DFT results

crystal	system	method	remark	result
Pm-3m HfRu(110) on I41/amd TiO2(101)	-	r2SCAN+rVV10 with HSE06 band edges	this method failed a lab check: a barrier's change between two metals on one substrate	electron Schottky barrier 0.13 eV; hole Schottky barrier 3.46 eV
crystalline TaW electrode on Al2O3	-	r2SCAN meta-GGA	a learned potential made the glass	vacuum work function of the separated metal slab 4.791 eV; unrelaxed work of separation 2.854 J/m2
I4/mmm Gd2BiO2(103) on P212121 BaGeO3(001)	-	r2SCAN+rVV10	this method failed a lab check: work of separation	separation work 0.94 J/m2
TiAl(101)/ZnF2(110)	-	r2SCAN+rVV10	-	film–substrate separation 1.36 angstrom
substitutional B on the Si site at the TiN(111)/4H-SiC(0001) interface	impurity sheet density 3.05×10¹⁴ cm⁻²	HSE06 hybrid DFT	the cell has a built-in field; an idealized interface; the same calculation in r2SCAN failed its lab check on Si and Ge	ΦBn 2.82 eV; hole barrier height 0.31 eV
Pb(001) on Al-ended AlB2(0001) (aluminium diboride structure)	-	r2SCAN+rVV10	-	ideal work of separation (W_sep) 1.05 J/m2; work of adhesion (capped at twice the metal surface energy) 0.93 J/m2; θc 0 °; film–substrate separation 2.53 angstrom
Yb on AlGaSb2(110)	-	r2SCAN with HSE06 band edges	this method failed a lab check: a barrier's change between two contacts on one III–V crystal; this method failed a lab check: a barrier's change between two nitrides or other such compounds on Si or Ge	electron Schottky barrier 0.33 eV; hole Schottky barrier 0.52 eV
Ge(111)/Zr interface	-	r2SCAN meta-GGA	-	interfacial energy γ -2.19 J/m2
interface of Hg0.0625Zn0.9375Se0.5Te0.5 with Al0.75Ga0.25As0.6875Sb0.3125 on a (110) InP substrate	-	HSE06 + SOC	this method failed a lab check: barrier for electrons	conduction band offset ΔEc (positive if lower in Hg0.0625Zn0.9375Se0.5Te0.5) 0.295 eV
SiGe(100)/ScAl3 interface	-	r2SCAN meta-GGA	-	interfacial energy γ 0.45 J/m2
substitutional Ga at the SiO2/Si(110) interface, Si site, abrupt interface model	impurity sheet density 1.59×10¹⁴ cm⁻²	r2SCAN meta-GGA	energies inside the insulator are largely the cost of charging the slab; an idealized interface; this method failed its lab check	ΔE vs. main interface site (Si site, Si interior) 0.06 eV; relative energy when substituting for Si in the 5th Si atomic layer (main interface site = 0) 0.05 eV; substitutional impurity energy in the third atomic plane of silicon, referenced to the principal interface site 0.00 eV; site energy when replacing a host atom in the second silicon atomic layer, with the main interface site taken as zero 0.04 eV; relative energy when substituting for Si in the first Si atomic layer (main interface site = 0) 0.34 eV; E_rel (Si site, SiO2 interior, main interface site = 0) 4.52 eV
4H-SiC(0001)/Pt2Ga3 interface	-	r2SCAN meta-GGA	-	interfacial energy γ 1.39 J/m2
Pm-3m Sc3InN(110) on Fd-3m YPt2(110)	-	r2SCAN+rVV10	-	separation work 3.07 J/m2; minimum interfacial distance 2.61 angstrom; contact potential difference Φ(Sc3InN) − Φ(YPt2) -1.51 eV
crystalline Ru3Nb electrode on HfO2, with 4.5 O/nm² at the interface	-	r2SCAN meta-GGA	a learned potential made the glass	vacuum work function of the separated metal slab 5.328 eV; unrelaxed work of separation 2.589 J/m2
4H-SiC(000-1)/Zr2Ga interface	-	r2SCAN meta-GGA	-	interfacial energy γ 1.03 J/m2
I-42d CuAlSe2(101) on C2/c Y2MoO6(110)	-	r2SCAN+rVV10	-	separation work 0.64 J/m2; minimum interfacial distance 1.77 angstrom; interfacial dipole 0.30 eV